Computed values

Compound	Space group	Theory	Result
Ru2MnSn	P4/mmm	r²SCAN	net magnetic moment 0.00 μB/atom
YMn₂CP	Cmcm	r²SCAN	colour CIELAB (L*) 74; colour CIELAB (a*) 0.00; colour CIELAB (b*) 4; colour CIELAB (C*) 4
Mg₃Pd₂Au₂	C2/m	r²SCAN	elastic constant (C11) 144 GPa; elastic constant (C12) 93.6 GPa; elastic constant (C13) 75.3 GPa; elastic constant (C22) 143 GPa; elastic constant (C23) 83.7 GPa; elastic constant (C33) 161 GPa
PdAgZn₂	P2/m	r²SCAN	permittivity at 633 nm (ε1) -14; permittivity at 633 nm (ε2) 4.6
PtCuZn2	Pmmn	r²SCAN	quadrupole coupling size (Zn) 5.71 MHz; highest NQR line (Zn) 1.65 MHz
ThSi2-type erbium disilicide	-	r²SCAN	mean Bader charge (Er) 1.55 e; mean Bader charge (Si) -0.78 e
La2CuSbS6	P21/c	r²SCAN	elastic constant (C46) 5.3 GPa
Ce₃CuSiS₇	P6₃	r²SCAN shifted to the HSE06 gap	onset of direct absorption at 1 per μm 2.81 eV; theoretical onset above band gap 0.20 eV; onset of direct absorption at 10 per μm 4.06 eV; direct absorption at 589 nm 0.00 per μm; efficiency of an ideal solar cell 0.5 μm thick by direct absorption 4.9 %
SrPd₄As₂	Cmmm	r²SCAN	theoretical band gap 0.00 eV
C₄H₁₄CaN₂O₇	P1̄	r²SCAN+rVV10	elastic constant (C11) 37.7 GPa; elastic constant (C12) 9.4 GPa; elastic constant (C13) 11.6 GPa; elastic constant (C22) 30.0 GPa; elastic constant (C23) 17.3 GPa; elastic constant (C33) 30.2 GPa
FeNiAu	Imm2	r²SCAN	states at the Fermi level 0.52 per eV per atom
TaFe₂Ru	F4̄3m	r²SCAN	states at the Fermi level per eV per atom of its element (Ta 5d) 0.29; states at the Fermi level per eV per atom of its element (Fe 3d) 0.19; states at the Fermi level per eV per atom of its element (Ru 4d) 0.15
La₂Si₃	Cmcm	r²SCAN	elastic constant (C44) 34.7 GPa; elastic constant (C55) 67.1 GPa; elastic constant (C66) 50.9 GPa
ZrSnPo	P4/nmm	r²SCAN+rVV10	interband ε2 (3 eV) 21; interband ε2 (5 eV) 14
ScVFe	Imma	r²SCAN	quadrupole coupling size (V) 3.20 MHz; highest NQR line (V) 0.655 MHz; field gradient Vzz (Fe) -3.36 ×10²¹ V/m²; field gradient's asymmetry (Fe) 0.24
Mo₂O₃(PO₄)₂	P2₁/m	r²SCAN	formation energy -2.18 eV/atom
BaSc(AsO4)2	C2/m	r²SCAN	mean electron effective mass 2.40 m_e
Ba₃YNb₂O₉	P3̄m1	r²SCAN	largest spin moment within a sphere 0.16 μB
SnSe	Fmm2	r²SCAN+rVV10	nearest neighbours (Sn–Se) 2.71 Å
Au₃In₂Sb₂	C2/m	r²SCAN	permittivity at 633 nm (ε1) -11; permittivity at 633 nm (ε2) 26
LaPdSi₂	Cmcm	r²SCAN	elastic constant (C11) 169 GPa; elastic constant (C12) 85.1 GPa; elastic constant (C13) 64.7 GPa; elastic constant (C22) 181 GPa; elastic constant (C23) 86.8 GPa; elastic constant (C33) 178 GPa
Rb₂NaBiBr₆	P2₁/c	r²SCAN+rVV10	electron mass (along b) 0.60 m_e; electron mass (at 26° from [101]) 0.81 m_e; electron mass (at 10° from [10−1]) 1.5 m_e
UCoAl	P-62m	r²SCAN	resistivity times mean free path along worst axis 31.7 ×10⁻¹⁶ Ω m²; spin polarisation of current -72 %
V₃ICl₇	P3m1	r²SCAN+U+rVV10	largest spin moment within a sphere 2.11 μB